First-principles data

HSE06 hybrid DFT gives fluorine in an interstitial position paired with hydrogen in an interstitial position (F$_\text{i}$–H$_\text{i}$) in monoclinic zirconia (space group P2$_{1}$/c) (charge -1, spin 1/2, about C1 symmetry, nucleus: Zr with 7 O at 2.06 to 2.28 Å, 3.34 Å from the atom with the most spin) (remark: hardly checked against measurements for such a metal; this charge is never the stable one; much of the isotropic part may be the PAW potential's error; the isotropic part is numerically unsure by about 3 MHz; the orbital term is left out, and may be large; the isotropic part lacks core polarization) an a$_{iso}$(⁹¹Zr) of 7.46 MHz.